r2SCAN predicts that Sr2Cu3TaO6 (space group P63/mcm, #193) has an E_f of -2.19 eV atom⁻¹.

r2SCAN gives the (100) surface of ordered InSb0.25As0.75 (space group Pmn21, #31) a surface energy σ of 0.46 J/m².

r2SCAN+rVV10 predicts that KSc32As28Te8 (space group P-6m2, #187) has a fraction of the Wulff shape covered by the predominant {hkl} family of 77 % and an elongation of the equilibrium morphology of 1.

HSE06 gives (H3O)Cd(HCl)Cl2F (space group C2/m, #12) a calculated smallest direct band-gap energy Eg,dir of 3.95 eV and a calculated electronic band gap Eg with SOC included of 3.94 eV.

r2SCAN gives the (01-12) surface of Nb2C (space group P-3m1) a WF of 3.63 eV.

HSE06 gives Na2SiO3 (space group Cc, #9) a calculated smallest direct band-gap energy Eg,dir of 5.84 eV.

r2SCAN+rVV10 predicts that the (001) surface of Y2Sc2O (space group P4/mmm, #123) has a surface energy σ of 1.32 J/m².

PBEsol gives Pt4Sb (space group I4/m, #87) an E_f of -0.08 eV atom⁻¹.